First-principles data

| Compound | Symmetry | Theory | Remark | Result |
|---|---|---|---|---|
| Ca2Cl2HgO2 | C2/m, No. 12 | r2SCAN | - | average nearest-neighbor distance at the 3-coordinate Ca site 2.320 Å |
| AsB2P | P-4m2, No. 115 | r2SCAN | without LO-TO splitting | highest Γ-point phonon frequency 767 cm-1 |